DFT results

Compound	System	Functional	Remark	Ga 2p core-level binding energy shift relative to the Ga average in the defect-free film [eV]
InGaZnO4 in a low-density amorphous state at 4.75 g/cm³	Ga atom (neighbours O at 1.83, 1.84 and 1.85 Å; H at 1.59 Å; nearest metal Zn at 2.96 Å; 1.59 Å from the defect) at an O vacancy holding one H (charge -1; as H on metal; the missing O was bonded to 1 In, 2 Ga and 1 Zn; nearest metals Ga at 1.9 Å, Ga at 2.2 Å, In at 2.3 Å, Ga at 2.9 Å and Zn at 3.0 Å)	HSE06 ΔSCF on r²SCAN geometries	not checked against measurements; a learned potential made the glass; metals trap two of the electrons, and in HSE06 such forms are almost never as stable as charge +1; without the cell's charged background, about 0.2 eV higher per unit of positive charge	-0.38